Calculated properties

W3Re in R-3m, on the lattice of W3Mn by PBE → density of states within about 0.2 eV of the Fermi energy 0.684 states/eV per atom, avg. Fermi velocity v_F 6.762 10⁵ m/s
MgNiZn in Imma, under 6 GPa pressure by LDA → density of states within about 0.2 eV of the Fermi energy 0.411 states/eV per atom
Ba₂O₆TaTi in Fm3̄m by TPSS → density of states within about 0.2 eV of the Fermi energy 0.235 states/eV per atom
GaSb in P4/nmm by r2SCAN (remark: doubtful) → density of states within about 0.2 eV of the Fermi energy 0.465 states/eV per atom, avg. Fermi velocity v_F 8.962 10⁵ m/s
As₃CHf₃Zr in Amm2 by PBE → density of states within about 0.2 eV of the Fermi energy 0.378 states/eV per atom
CuNiPdZn in F4̄3m by PW91 (remark: doubtful) → density of states within about 0.2 eV of the Fermi energy 0.236 states/eV per atom
AsInPd₅ in P4/mmm by PW91 → density of states within about 0.2 eV of the Fermi energy 0.182 states/eV per atom
CGeSi₂ in P3m1, ε_biax = +2% in the (101̄0) plane, all other strains zero by LDA → density of states within about 0.2 eV of the Fermi energy 0.245 states/eV per atom, elastic strain energy 10.72 meV atom⁻¹, mean in-plane stress σ_∥ (positive = tensile) 5.679 GPa
AsAu₂Cl in R3m, at the lattice parameters of Au₂PCl by PBE → density of states within about 0.2 eV of the Fermi energy 0.320 states/eV per atom, avg. Fermi velocity v_F 5.204 10⁵ m/s
B₂NbTa in R3̄m, at the lattice parameters of TaWB₂ by vdW-DF-cx → density of states within about 0.2 eV of the Fermi energy 0.192 states/eV per atom, avg. Fermi velocity v_F 6.324 10⁵ m/s
GeMn₂Ni₄Zn in C2/m, uniaxial strain ε = +1.2% along [001] by PBEsol → density of states within about 0.2 eV of the Fermi energy 0.510 states/eV per atom, spin polarisation near the Fermi level -3.63 %, largest local spin magnetic moment μ_spin 3.220 μB, elastic strain energy 0.625 meV atom⁻¹, longitudinal stress in uniaxial tension (+) or compression (−) 1.382 GPa
CSi7 in P3m1, at 1.5 GPa by SCAN → density of states within about 0.2 eV of the Fermi energy 0.082 states/eV per atom
CHf₂S MAX phase by r2SCAN+rVV10 → density of states within about 0.2 eV of the Fermi energy 0.151 states/eV per atom
O₅TiW in Amm2, +1.6% strain along [010], no Poisson relaxation by BLYP → density of states within about 0.2 eV of the Fermi energy 0.084 states/eV per atom, elastic strain energy 3.764 meV atom⁻¹, longitudinal stress in uniaxial tension (+) or compression (−) 5.490 GPa
BGaSbTi₆ in P6̄, uniaxial strain ε = -1% along [0001] by PBE → density of states within about 0.2 eV of the Fermi energy 0.659 states/eV per atom, elastic strain energy 0.944 meV atom⁻¹, longitudinal stress in uniaxial tension (+) or compression (−) -1.581 GPa
Al₅Co₄Ni in P4/m, -1.2% (001) biaxial strain by PW91 → density of states within about 0.2 eV of the Fermi energy 0.541 states/eV per atom, spin polarisation near the Fermi level 30.74 %, largest local spin magnetic moment μ_spin 0.267 μB
Ba₂NbO₆Ru in P4/mmm by SCAN → density of states within about 0.2 eV of the Fermi energy 0.469 states/eV per atom, largest local spin magnetic moment μ_spin 0.001 μB
FeCoB2 in Pmc21 by vdW-DF-cx → density of states within about 0.2 eV of the Fermi energy 0.584 states/eV per atom, spin polarisation near the Fermi level -61.29 %, largest local spin magnetic moment μ_spin 1.094 μB
body-centered cubic Mo by r2SCAN+rVV10 → density of states within about 0.2 eV of the Fermi energy 0.566 states/eV per atom, avg. Fermi velocity v_F 8.359 10⁵ m/s, Voigt–Reuss–Hill shear modulus 131.3 GPa, Young's modulus (Voigt–Reuss–Hill average) 340.2 GPa, c11 501.8 GPa, c12 164.8 GPa [measured: shear modulus 119.64 GPa (polycrystal, 298 K), Young's modulus 324 GPa (wire), C11 459 GPa (single crystal, 298 K), C12 176 GPa (bcc)]
HfN₄Ti₂Zr in Cmmm, ε_biax = +4.5% in the (001) plane, all other strains zero by PBE → density of states within about 0.2 eV of the Fermi energy 0.501 states/eV per atom, elastic strain energy 76.58 meV atom⁻¹, mean in-plane stress σ_∥ (positive = tensile) 22.68 GPa
C15 V₂Zr in Fd3̄m, ε_biax = +2.4% in the (001) plane, all other strains zero by LAK → density of states within about 0.2 eV of the Fermi energy 2.535 states/eV per atom
AsBiGePb in R3m by LDA → density of states within about 0.2 eV of the Fermi energy 0.327 states/eV per atom, avg. Fermi velocity v_F 10.50 10⁵ m/s
AlAuMg in F4̄3m by r2SCAN → density of states within about 0.2 eV of the Fermi energy 0.385 states/eV per atom, avg. Fermi velocity v_F 10.59 10⁵ m/s
Co₆MoNb in P6̄m2, uniaxial strain ε = -0.75% along [0001] by PBE → density of states within about 0.2 eV of the Fermi energy 0.794 states/eV per atom, largest local spin magnetic moment μ_spin 0.457 μB, elastic strain energy 1.008 meV atom⁻¹, longitudinal stress in uniaxial tension (+) or compression (−) -2.906 GPa
Cu3Au-type MnPt₃, under 6 GPa pressure by PBEsol → density of states within about 0.2 eV of the Fermi energy 0.801 states/eV per atom, avg. Fermi velocity v_F 4.114 10⁵ m/s, spin polarisation near the Fermi level 31.31 %, largest local spin magnetic moment μ_spin 3.645 μB, ħω_p (directional average) 6.258 eV, directionally averaged resistivity–mean free path product 7.421 10⁻¹⁶ Ω m² [measured: MnPt3 (Pm-3m) at ambient pressure: ordered moment 3.6 μB (for Mn)]
Al₂CuNi in R3m, at the lattice parameters of NiAgAl₂ by PBE (remark: doubtful) → density of states within about 0.2 eV of the Fermi energy 0.512 states/eV per atom
Hf₄MoN₅ in R3̄m by r2SCAN → density of states within about 0.2 eV of the Fermi energy 0.401 states/eV per atom
Ga₂In₂SeTe₃ in Pmm2, under 1.5 GPa pressure by vdW-DF2 → density of states within about 0.2 eV of the Fermi energy 0.388 states/eV per atom
ReS₂Se₂Ta in P6̄m2 by LDA (VWN) → density of states within about 0.2 eV of the Fermi energy 0.737 states/eV per atom
Si2GeSn in P3m1 by PBE → density of states within about 0.2 eV of the Fermi energy 0.107 states/eV per atom
Ta₂TiW₃ in P2/m, ε_biax = +2.4% in the (100) plane, all other strains zero by LDA → density of states within about 0.2 eV of the Fermi energy 1.067 states/eV per atom
MoReS2Te2 in P3m1, +0.8% uniaxial strain along [0001] by PBE+D3(BJ) → density of states within about 0.2 eV of the Fermi energy 0.429 states/eV per atom, elastic strain energy 0.247 meV atom⁻¹, longitudinal stress in uniaxial tension (+) or compression (−) 0.522 GPa